Simulation summary

Compound & Symmetry & System & Theory & Result \\
\hline
SiP2O7 & P21/c & - & HSE & calculated width of the largest electronic gap close to EF 7.531 eV; calculated HOMO-LUMO gap 7.531 eV \\
Cd4MnSe4Te & I-4 & I substituting for Te, 1 in 4 & HSE06+SOC & calculated width of the largest electronic gap close to EF 1.077 eV; maximum local spin moment 4.492 μB; max. abs. orbital moment on a single atom 0.005 μB \\